Simulation summary

[r²SCAN] Cs2Rb4OTe2 in C2/m, monoclinic: average nearest-neighbor distance for rubidium atoms = 2.772 Å
[r²SCAN] RbNaCdO2 in C2/m, monoclinic: average nearest-neighbor distance for rubidium atoms = 2.715 Å